TaSi2 (P3212), gold on the silicon site (Au_{Si}), 1 out of 18; r²SCAN+D3(BJ); substitution energy: 1.67 eV
In6Sn (R-3), Al substituting for Sn, 1 in 5; GGA-PBEsol; substitution energy: 0.36 eV
InGa5PAs5 (Pm), Cd substituting for Ga (site 4 of 5), 1 in 10; optB88-vdW (remark: doubtful: it includes the strain energy of another functional's geometry); substitution energy: 1.06 eV
Zr2TiMoC4 (P-1), germanium on the carbon site (Ge_{C}) (next to 2 Mo, 1 Ti and 3 Zr), 1 out of 16; r²SCAN+SOC (remark: doubtful: it includes the strain energy of another functional's geometry); substitution energy: 2.50 eV
ordered Ta5Ge2.5Si0.5 (F222), zirconium on the tantalum site (Zr_{Ta}) (4-fold site), 1 out of 20; MACE-MPA-0 (machine-learned potential); substitution energy: -0.01 eV
Zn2SnSe4 (I-4), vanadium on the tin site, 1 out of 5; vdW-DF (remark: doubtful: it includes the strain energy of another functional's geometry); substitution energy: -0.44 eV
α-Mg2C3, zinc on the carbon site (Zn_{C}) (2-fold site), 1 out of 24; revTPSS (remark: doubtful: it includes the strain energy of another functional's geometry); substitution energy: 4.72 eV
Ta2Pd9Te (P4/mmm), niobium on the tantalum site (Nb_{Ta}), 1 out of 4; MACE-MPA-0 (machine-learned potential); substitution energy: 0.25 eV
TiCoNi2 (P4/mmm), iridium on the cobalt site (Ir_{Co}), 1 out of 8; PET-OMat-S (machine-learned potential); substitution energy: -0.63 eV
Zr5SnSb2 (C2/c), indium on the tin site (In_{Sn}), 1 out of 4; AM05 (remark: doubtful: it includes the strain energy of another functional's geometry); substitution energy: 0.46 eV
MgCu4Bi (F-43m), cadmium on the bismuth site (Cd_{Bi}), 1 out of 4; HSE (remark: doubtful); substitution energy: -0.80 eV
Sc4Pt3Ag (R-3m), tantalum on the scandium site (Ta_{Sc}) (8-fold site), 1 out of 16; r²SCAN; substitution energy: 1.84 eV